compound	case	method	remark	harmonic wavenumber of the lowest mode in the band [1/cm]	harmonic frequency ω of the band's highest-frequency mode [1/cm]
pristine (0001) face of beta-Si3N4	band of the antisymmetric C-H stretch of CH3 bonded to N (mixed with the symmetric C-H stretch of CH3 bonded to C; the lower in wavenumber of 2 such; 2 modes per cell) at the reacting site after the step Hf(NEtMe)4 → Hf(NEtMe)3* + NEtMe*, slab model with a cell area of 1.5 nm²	r²SCAN+rVV10	such values missed their lab check in r2SCAN+rVV10; the product may have lower forms	2996	3017
otherwise H-covered Si(001)-2×1	band of the rock of CH3 bonded to Ge (2 modes per cell) at the reacting site after the step SiH3CH3(g) → SiH3* + CH3* (at neighbouring atoms of two dimers in one row (bare Ge and bare Ge)), 2.4 nm² cell	r²SCAN+rVV10	the product may have lower forms	791	795
α-cristobalite SiO2(101) with a single-silanol density of 4.9 nm⁻²	band of the rock of CH3 bonded to C (2 modes per cell) at the reacting site after the step O-H* + Ru(EtCp)(dmpd) → O-Ru(EtCp)* + Hdmpd (dmpd = 2,4-dimethylpentadienyl), slab model with a cell area of 1.6 nm²	r²SCAN+rVV10	such values missed their lab check in r2SCAN+rVV10; the product may have lower forms	1069	1093